First-principles data

r²SCAN+rVV10 gives a substrate-free ZrO2 film with a thickness of 5 cation layers, cut parallel to the (111) plane of the polar Pca21 crystal (polar axis c, with 2 × (F⁻ added on the positive face and O replaced by F on the negative face) per 46 Å² cell) (remark: not checked against measurements) a change from the bulk in the spacing between cation layers 1 and 2 (counted from the polarization's positive face) of -0.8 %, a change from the bulk in the spacing between cation layers 2 and 3 (counted from the polarization's positive face) of -2.5 %, a change from the bulk in the spacing between cation layers 3 and 4 (counted from the polarization's positive face) of -2.5 % and a change from the bulk in the spacing between cation layers 4 and 5 (counted from the polarization's positive face) of -0.8 %. r²SCAN+rVV10 predicts that a free-standing (-101) film of 8 cation layers cut from monoclinic (P21/c) Hf0.5Zr0.5O2 (Hf and Zr in alternate planes, with 3 HCl taken up on each face per 35 Å² cell) (remark: not checked against measurements) has a change from the bulk in the spacing between cation layers 1 and 2 (counted from the surface, mean of both faces) of 3.9 %, a change from the bulk in the spacing between cation layers 2 and 3 (counted from the surface, mean of both faces) of 1.2 %, a change from the bulk in the spacing between cation layers 3 and 4 (counted from the surface, mean of both faces) of 0.2 % and a change from the bulk in the spacing between cation layers 4 and 5 (counted from the surface, mean of both faces) of 1.5 %. r²SCAN+rVV10 predicts that an m-HfO2 (100) slab in vacuum (P21/c, 6 cation layers) (with 2 HCl taken up on each face per 27 Å² cell) (remark: not checked against measurements) has a change from the bulk in the spacing between cation layers 1 and 2 (counted from the surface, mean of both faces) of -0.6 %, a change from the bulk in the spacing between cation layers 2 and 3 (counted from the surface, mean of both faces) of -0.1 % and a change from the bulk in the spacing between cation layers 3 and 4 (counted from the surface, mean of both faces) of 0.0 %. r²SCAN+rVV10 gives an unsupported MgO(110) film (NaCl structure, Fm-3m, 10 cation layers) (2×2 cell, with 2 × (O added as a peroxide) on each face per 50 Å² cell) (remark: not checked against measurements) a change from the bulk in the spacing between cation layers 1 and 2 (counted from the surface, mean of both faces) of 6.6 %, a change from the bulk in the spacing between cation layers 2 and 3 (counted from the surface, mean of both faces) of 0.1 %, a change from the bulk in the spacing between cation layers 3 and 4 (counted from the surface, mean of both faces) of 0.3 %, a change from the bulk in the spacing between cation layers 4 and 5 (counted from the surface, mean of both faces) of 0.0 % and a change from the bulk in the spacing between cation layers 5 and 6 (counted from the surface, mean of both faces) of 0.2 %. r²SCAN+rVV10 predicts that a substrate-free (100) film of beta-Ga2O3 (C2/m) made up of 6 cationic layers (indexed on a 12.2 × 3.0 × 5.8 Å cell, 2×1 cell, with 1 × (O added as a peroxide) on each face per 35 Å² cell) (remark: not checked against measurements) has a change from the bulk in the spacing between cation layers 1 and 2 (counted from the surface, mean of both faces) of 0.1 %, a change from the bulk in the spacing between cation layers 2 and 3 (counted from the surface, mean of both faces) of -1.1 % and a change from the bulk in the spacing between cation layers 3 and 4 (counted from the surface, mean of both faces) of -0.1 %. r²SCAN+rVV10 gives the 6-cation-layer free-standing (0001) slab of hexagonal wurtzite GaN (P63mc) (2×2 cell, with 3 × (OH⁻ added on the positive face and H⁺ added on the negative face) per 35 Å² cell) (remark: not checked against measurements) a change from the bulk in the spacing between cation layers 1 and 2 (counted from the polarization's positive face) of -0.2 %, a change from the bulk in the spacing between cation layers 2 and 3 (counted from the polarization's positive face) of -0.1 %, a change from the bulk in the spacing between cation layers 3 and 4 (counted from the polarization's positive face) of -0.1 %, a change from the bulk in the spacing between cation layers 4 and 5 (counted from the polarization's positive face) of 0.0 % and a change from the bulk in the spacing between cation layers 5 and 6 (counted from the polarization's positive face) of 0.2 %. r²SCAN+rVV10 gives a free-standing (0001) film of 6 cation layers cut from wurtzite (P63mc) ZnO (bare, faces named by its polarization as cut) (remark: this method missed its lab check; the film left that phase as it relaxed, and what it became depends on the search) a change from the bulk in the spacing between cation layers 1 and 2 (counted from the polarization's positive face) of -9.1 %, a change from the bulk in the spacing between cation layers 2 and 3 (counted from the polarization's positive face) of -7.0 %, a change from the bulk in the spacing between cation layers 3 and 4 (counted from the polarization's positive face) of -7.7 %, a change from the bulk in the spacing between cation layers 4 and 5 (counted from the polarization's positive face) of -7.1 % and a change from the bulk in the spacing between cation layers 5 and 6 (counted from the polarization's positive face) of -9.0 %. r²SCAN+rVV10 gives a theta-Al2O3 (100) slab model (space group C2/m, 6 cation layers, no substrate) (indexed on a 11.8 × 2.9 × 5.6 Å cell, 2×1 cell, with 2 HF taken up on each face per 33 Å² cell) (remark: not checked against measurements) a change from the bulk in the spacing between cation layers 1 and 2 (counted from the surface, mean of both faces) of 0.2 %, a change from the bulk in the spacing between cation layers 2 and 3 (counted from the surface, mean of both faces) of 0.4 % and a change from the bulk in the spacing between cation layers 3 and 4 (counted from the surface, mean of both faces) of 0.1 %. r²SCAN+rVV10 predicts that a freestanding GeO2 thin film with (110) surfaces and 5 cation layers derived from the orthorhombic α-PbO2-type structure (Pbcn) (indexed on a 4.3 × 5.3 × 4.8 Å cell, bare) (remark: this method missed its lab check) has a change from the bulk in the spacing between cation layers 1 and 2 (counted from the surface, mean of both faces) of -0.7 % and a change from the bulk in the spacing between cation layers 2 and 3 (counted from the surface, mean of both faces) of -0.3 %. r²SCAN+rVV10 gives anatase TiO2 (112) (bulk I41/amd, free-standing slab, 6 cation layers) (bare) (remark: this method missed its lab check) a change from the bulk in the spacing between cation layers 1 and 2 (counted from the surface, mean of both faces) of -2.1 %, a change from the bulk in the spacing between cation layers 2 and 3 (counted from the surface, mean of both faces) of -0.4 % and a change from the bulk in the spacing between cation layers 3 and 4 (counted from the surface, mean of both faces) of -0.6 %.